Calculated properties

full-Heusler Ni2NbSn, r²SCAN geometry by r2SCAN + Boltzmann transport with a constant mean free path (remark: this method missed its lab check; the lattice has imaginary phonons at 295 K in one or more functionals) -> ordinary Hall coefficient R0 in the weak-field limit at 295 K (negative for electron-like carriers) -3.17 ×10⁻¹⁰ m³/C
La5Ru2 (C2/c), r2SCAN structure, axes b < c < a by r2SCAN + Boltzmann transport with a constant mean free path (remark: this method missed its lab check; the bands' parts of the mean Hall coefficient nearly cancel, so unequal scattering could change even its sign) -> orientationally averaged weak-field ordinary Hall coefficient at 295 K -0.390 ×10⁻¹⁰ m³/C
Hf2Be17 (R-3m, no. 166), r²SCAN geometry by r2SCAN+SOC + Boltzmann transport with a constant relaxation time (remark: the same calculation in r2SCAN missed its lab check on Hall coefficients for a constant mean free path) -> low-field Hall coefficient R0 for H ∥ a at T = 295 K 2.92 ×10⁻¹⁰ m³/C, initial slope dρ_H/dB of the ordinary Hall resistivity at 295 K for B ∥ c (negative if electron-like) 1.81 ×10⁻¹⁰ m³/C, orientationally averaged weak-field ordinary Hall coefficient at 295 K 2.55 ×10⁻¹⁰ m³/C
Nb7P4 (C2/m), r2SCAN structure, axes b < c < a by LAK + Boltzmann transport with a constant relaxation time (remark: the same calculation in r2SCAN missed its lab check on Hall coefficients for a constant mean free path) -> orientationally averaged weak-field ordinary Hall coefficient at 295 K -4.32 ×10⁻¹⁰ m³/C